First-principles data

| Crystal | System | Theory | Remark | Result |
|---|---|---|---|---|
| the gas-phase reaction BF3(OH2) → BF3 + H2O | - | a collision-limit estimate on CCSD(T)//PBE0-D3(BJ) | not checked against measurements; at the collision or kT/h limit | log10 of an upper bound on the high-pressure rate constant in s⁻¹ (200 °C) 13.0 |
| gas-phase reaction GeCl3(NEt2) → GeCl2(NEt2) + Cl | - | a collision-limit estimate on ωB97M(2)//PBE0-D3(BJ) | not checked against measurements | log10 of an upper bound on the high-pressure rate constant in s⁻¹ (200 °C) -23.8; log10 of an upper bound on the high-pressure rate constant in s⁻¹ (300 °C) -16.6; log10 of an upper bound on the high-pressure rate constant in s⁻¹ (400 °C) -11.6 |
| gas-phase reaction Ba(tfac)2 → Ba(tfac) + tfac | tfac: trifluoroacetylacetonato | a collision-limit estimate on ωB97M(2)//PBE0-D3(BJ) | not checked against measurements | log10 of an upper bound on the high-pressure rate constant in s⁻¹ (200 °C) -35.7; log10 of an upper bound on the high-pressure rate constant in s⁻¹ (300 °C) -25.9; log10 of an upper bound on the high-pressure rate constant in s⁻¹ (400 °C) -19.0 |
| gas-phase reaction CF → C + F | - | a collision-limit estimate on PBE0-D3(BJ) | not checked against measurements | log10 of an upper bound on the high-pressure rate constant in s⁻¹ (200 °C) -45.9; log10 of an upper bound on the high-pressure rate constant in s⁻¹ (300 °C) -35.2; log10 of an upper bound on the high-pressure rate constant in s⁻¹ (400 °C) -27.6 |